At the HSE06 with spin-orbit coupling level, RbBi(CO3)2 (P2_1, #4) shows a bandgap calculated using HSE06 with SOC of 4.49 eV, a VBM spin splitting (HSE06) of 0.000 meV, a linear-in-k spin-splitting parameter of the valence band edge from HSE06 of 0.02 eV Å, a Rashba-like share of the spin pattern at the top of the valence band (HSE06 hybrid functional) of 0.00 %, a conduction-band-edge spin splitting calculated with HSE06 of 455 meV and a HSE06 VBM valley splitting of 0.000 meV. At the HSE06 with spin-orbit coupling level, AgHgAl2SbTe3 (Pmm2, #25) shows a bandgap calculated using HSE06 with SOC of 0.65 eV, a VBM spin splitting (HSE06) of 4 meV, a linear-in-k spin-splitting parameter of the valence band edge from HSE06 of 0.51 eV Å, a Rashba-like share of the spin pattern at the top of the valence band (HSE06 hybrid functional) of 71 %, a single-axis spin fraction at the valence band edge in HSE06 of 95 % and an overall uniaxial spin fraction at the valence band maximum in HSE06 of 95 %. At the HSE06 with spin-orbit coupling level, TlBiO2 (Pm, #6) shows a bandgap calculated using HSE06 with SOC of 1.87 eV, a VBM spin splitting (HSE06) of 78 meV, a linear-in-k spin-splitting parameter of the valence band edge from HSE06 of 0.70 eV Å, a Rashba-like share of the spin pattern at the top of the valence band (HSE06 hybrid functional) of 48 %, a single-axis spin fraction at the valence band edge in HSE06 of 67 % and an overall uniaxial spin fraction at the valence band maximum in HSE06 of 65 %. According to HSE06 with spin-orbit coupling, K4Sr3Bi(CO3)4SeF3 (Pmm2, #25) has a bandgap calculated using HSE06 with SOC of 1.10 eV, a VBM spin splitting (HSE06) of 331 meV, a linear-in-k spin-splitting parameter of the valence band edge from HSE06 of 2.92 eV Å, a Rashba-like share of the spin pattern at the top of the valence band (HSE06 hybrid functional) of 51 %, a single-axis spin fraction at the valence band edge in HSE06 of 100 % and an overall uniaxial spin fraction at the valence band maximum in HSE06 of 100 %.